Computed values

r²SCAN predicts that a Ba_Zr center in ZrO2 (zirconia) in P4_2/nmc, #137 has a r_min(Ba–O), charge state q = 0 of 2.46 Å and an off-center displacement of Ba (charge state 0) of 0.26 Å.